First-principles data

formula, symmetry, theory, result
Cs2C7N10, "P1, No. 1", hybrid DFT (HSE06), calculated Eg^dir 3.37 eV
CsLuCd3Te5, "R3m, No. 160", hybrid DFT (HSE06), calculated Eg^dir 1.95 eV
LiFeSe2, "I-42d, No. 122", DFT (r2SCAN), calculated Eg^dir 1.35 eV
RbKO, P-43m, hybrid DFT (HSE06), calculated Eg^dir 2.88 eV
Gd4C2H2Se, "R-3m, No. 166", hybrid DFT (HSE06), calculated Eg^dir 0.79 eV; ρ 7.75 g/cm3
Os3As2P4, P2/m, hybrid DFT (HSE06), calculated Eg^dir 1.72 eV; calculated band gap in the presence of spin-orbit coupling 1.29 eV
LiBeN, "P2_1/c, No. 14", hybrid DFT (HSE06), calculated Eg^dir 4.15 eV
KSi2O2F5, "C2, No. 5", DFT-PBE, calculated Eg^dir 4.29 eV